## otherwise unpassivated GaSb(110) surface, reaction AsH2* + H* → AsH* + H2(g) (elimination from an adsorbed fragment; the group's H leaves with the other site's H) at two bonded surface atoms (Ga-AsH2 and Sb-H), 1.58 nm² surface cell
transition-state theory on RPBE//r2SCAN+rVV10 results
remark: not checked against measurements
log10(k/s⁻¹) at 400 °C: 3.0
log10(k/s⁻¹) at 550 °C: 4.6
log10(k/s⁻¹) at 700 °C: 5.8

## hydroxylated α-Al₂O₃(0001) surface (15.3 bridging OH nm⁻²), reaction Cr(CO)6 → Cr(CO)5* + CO (neutral ligand's displacement), 1.37 nm² surface cell
transition-state theory on rev-vdW-DF2//r2SCAN+rVV10 results
remark: not checked against measurements; the saddle may be that of another motion
log10 of the rate constant in s⁻¹ from the adsorbed state at 300 °C: -0.6
log10 of the rate constant in s⁻¹ from the adsorbed state at 400 °C: 1.5

## otherwise chlorine-covered, 2×1-reconstructed (001) surface of silicon, reaction I* + H* → HI(g) (recombinative desorption) at the two atoms of one dimer (Si-I and Si-H), 2.36 nm² supercell
transition-state theory on RPBE//r2SCAN+rVV10 results
remark: r2SCAN+rVV10 missed its lab check on barriers; the products lie above the transition state; the saddle may be that of another motion
log10 of the barrier-crossing rate constant (k in s⁻¹) at 400 °C: -2.7
log10 of the barrier-crossing rate constant (k in s⁻¹) at 600 °C: 1.1
log10 of the barrier-crossing rate constant (k in s⁻¹) at 800 °C: 3.5
log10 of the barrier-crossing rate constant (k in s⁻¹) at 1000 °C: 5.2

## otherwise clean Si0.5Ge0.5(001)-2×1, strained to the lattice of Si (−2.0%), reaction NH* → N* + H* (decomposition of an adsorbed fragment; the group's H moves to a surface Ge atom that is bonded to its site) bridging neighbouring atoms of two dimers in one row (Si and Si), 2.36 nm² cell
transition-state theory on r2SCAN+rVV10 results
remark: this method missed its lab check on barriers; one random arrangement of the alloy; the surface rearranged as it relaxed
log10(k/s⁻¹) at 400 °C: -1.2
log10(k/s⁻¹) at 600 °C: 2.1
log10(k/s⁻¹) at 800 °C: 4.2
log10(k/s⁻¹) at 1000 °C: 5.6

## β-Ga₂O₃(010), hydroxylated, terminal OH 5.8 nm⁻², bridging OH 5.8 nm⁻², reaction O-H* + Ga(iPr)3 → O-Ga(iPr)2* + C3H8 (first ligand exchange), 1.37 nm² surface cell
transition-state theory on r2SCAN+rVV10 results
remark: this method missed its lab check on barriers
log10 of the rate constant in s⁻¹ from the adsorbed state at 100 °C: 2.6
log10 of the rate constant in s⁻¹ from the adsorbed state at 200 °C: 4.8
log10 of the rate constant in s⁻¹ from the adsorbed state at 300 °C: 6.3
log10 of the rate constant in s⁻¹ from the adsorbed state at 400 °C: 7.3

## α-cristobalite SiO2(101) with 4.9 single silanols per nm², etch step (*NH)(*O)2SiF + HF(g) + HF(g) → (*NH)(*O)SiF2 + *OH + HF(g) (HF breaking the Si-O back bond, with a second HF as the proton's relay; NH in place of one of the site's O neighbours), 1.63 nm² cell
transition-state theory on HSE06-D3(BJ)//r2SCAN+rVV10 with a ωB97M-V cluster correction results
remark: r2SCAN+rVV10 missed its lab check on barriers; a higher saddle may lie on the way
log10 of the rate constant in s⁻¹ for reaction from the adsorbed state at 25 °C: -15.9
log10 of the rate constant in s⁻¹ for reaction from the adsorbed state at 250 °C: -4.1

## clean GaN(10-10) with one Si atom substituted at the nearest same-type surface site not bonded to the reaction site, reaction NH3(g) → NH2* + H* (dissociative adsorption; NH2 goes to the Ga atom and H to the N atom) at two bonded surface atoms (bare Ga and bare N), 1.32 nm² surface cell
transition-state theory on r2SCAN+rVV10 results
remark: this method missed its lab check on barriers; the adsorbed state is at another site
log10 of the rate constant in s⁻¹ from the adsorbed state at 700 °C: 8.2
log10 of the rate constant in s⁻¹ from the adsorbed state at 900 °C: 9.1
log10 of the rate constant in s⁻¹ from the adsorbed state at 1100 °C: 9.8

## Ge(001) 2×1 surface without co-adsorbates, reaction C3H7* → H* + C3H6(g) (β-hydride elimination; the group's β H atom goes to a surface Ge atom that is two bonds from its site) at the two atoms of one dimer (Ge-C3H7 and Ge-H), 2.56 nm² surface cell
transition-state theory on RPBE//r2SCAN+rVV10 results
remark: not checked against measurements
log10(k/s⁻¹) at 300 °C: 0.3
log10(k/s⁻¹) at 400 °C: 2.2
log10(k/s⁻¹) at 500 °C: 3.6

## (0001) LaF₃, ligand transfer F* + TiCl4 → Cl* + TiFCl3, which hands Cl to a top La atom (originally bonded to 9 F; already with 1 Cl in place of as many F), 1.33 nm² surface cell
transition-state theory on HSE06-D3(BJ)//r2SCAN+rVV10 results
remark: r2SCAN+rVV10 missed its lab check on barriers; a lower path may exist; other bonds change too; the products lie above the transition state
log10 of the rate constant (s⁻¹) from the adsorbed state at 150 °C: 6.9
log10 of the rate constant (s⁻¹) from the adsorbed state at 250 °C: 7.9
log10 of the rate constant (s⁻¹) from the adsorbed state at 350 °C: 8.6

## bare amorphous InGaZnO4, reaction N2H4 → NHNH2* + H* (dissociative adsorption), 1.16 nm² cell
transition-state theory on RPBE//r2SCAN+rVV10 results
remark: r2SCAN+rVV10 missed its lab check on barriers; a lower path may exist; one patch of a glass that a learned potential made
log10 of the rate constant (s⁻¹) for reaction from the adsorbed state at 100 °C: -0.5
log10 of the rate constant (s⁻¹) for reaction from the adsorbed state at 200 °C: 2.3
log10 of the rate constant (s⁻¹) for reaction from the adsorbed state at 300 °C: 4.2
log10 of the rate constant (s⁻¹) for reaction from the adsorbed state at 400 °C: 5.5

## clean wurtzite ZnO(10-10) surface, reaction GaMe3 → GaMe2* + Me* (dissociative adsorption), 1.34 nm² surface cell
transition-state theory on RPBE//r2SCAN+rVV10 results
remark: r2SCAN+rVV10 missed its lab check on barriers; a lower path may exist
log10 of the rate constant in s⁻¹ from the adsorbed state at 100 °C: 5.2
log10 of the rate constant in s⁻¹ from the adsorbed state at 200 °C: 6.8
log10 of the rate constant in s⁻¹ from the adsorbed state at 300 °C: 7.8
log10 of the rate constant in s⁻¹ from the adsorbed state at 400 °C: 8.5

## amorphous Si2N2O with 1.7 NH2, 3.4 OH and 3.4 NH per nm², etch step (*NH)2(*O)SiF + HF(g) → (*NH)2SiF2 + *OH (HF breaking the Si-O back bond), at the Si that starts bonded to F at 1.59, O at 1.64, N at 1.69 and N at 1.71 Å, whose 1.64 Å bond breaks, 1.18 nm² cell
transition-state theory on HSE06-D3(BJ)//r2SCAN+rVV10 results
remark: r2SCAN+rVV10 missed its lab check on barriers; a higher saddle may lie on the way; its edge-sharing tetrahedra may be unusually reactive; one patch of a glass that a learned potential made; one site of one small amorphous model; the surface is metastable, as it has a lower form
log10 of the rate constant in s⁻¹ for reaction from the adsorbed state at 25 °C: -20.1
log10 of the rate constant in s⁻¹ for reaction from the adsorbed state at 250 °C: -5.9
log10 of the rate constant in s⁻¹ for reaction from the adsorbed state at 600 °C: 1.7

## (0001) surface of β-Si₃N₄ terminated by NH₂ (6.0 nm⁻²) and NH (6.0 nm⁻²), etch step (*N)2(*NH)Si(OCH3) + HCl(g) → (*N)2(*NH)SiCl + CH3OH(g) (HCl replacing OCH3), 1.50 nm² surface cell
transition-state theory on RPBE//r2SCAN+rVV10 results
remark: r2SCAN+rVV10 missed its lab check on barriers; a higher saddle may lie on the way; a proton is already shared or passed in the adsorbed state; the saddle may be that of another motion
log10 of the rate constant in s⁻¹ for reaction from the adsorbed state at 25 °C: -19.1
log10 of the rate constant in s⁻¹ for reaction from the adsorbed state at 250 °C: -5.0
log10 of the rate constant in s⁻¹ for reaction from the adsorbed state at 600 °C: 2.5

## Ge(110) surface covered with adsorbed hydrogen, reaction H* + H* → H2(g) (recombinative desorption) at two top atoms that face each other across a trough (Ge-H and Sn-H), 1.36 nm² surface cell
transition-state theory on r2SCAN+rVV10 results
remark: this method missed its lab check on barriers
log10(k/s⁻¹) at 300 °C: 2.3
log10(k/s⁻¹) at 400 °C: 4.1
log10(k/s⁻¹) at 500 °C: 5.5

## amorphous HfOF2, ligand transfer F* + Si(CH3)4 → CH3* + SiF(CH3)3, which hands CH3 to a top Hf atom (originally bonded to 6 F), 1.39 nm² cell
transition-state theory on rev-vdW-DF2//r2SCAN+rVV10 results
remark: r2SCAN+rVV10 missed its lab check on barriers; a higher saddle may lie on the way; one site of one small amorphous model; the barrier may be largely the molecule's release from another site
log10 of the rate constant (s⁻¹) from the adsorbed state at 150 °C: -11.4
log10 of the rate constant (s⁻¹) from the adsorbed state at 250 °C: -7.0
log10 of the rate constant (s⁻¹) from the adsorbed state at 350 °C: -4.0

## InN(0001) with co-adsorbed H on surrounding sites, reaction In(CH3)3(g) + NH2* → NH(In(CH3)2)* + CH4(g) (exchange with a surface group; the two bonds swap partners) at a surface In atom, θ(H) = 3/4, H adsorbed on a neighbouring In atom, in-plane cell area 1.30 nm²
transition-state theory on r2SCAN+rVV10 results
remark: not checked against measurements; a lower path may exist; the surface rearranged as it relaxed
log10 of the rate constant in s⁻¹ from the adsorbed state at 400 °C: 4.2
log10 of the rate constant in s⁻¹ from the adsorbed state at 550 °C: 5.6
log10 of the rate constant in s⁻¹ from the adsorbed state at 700 °C: 6.6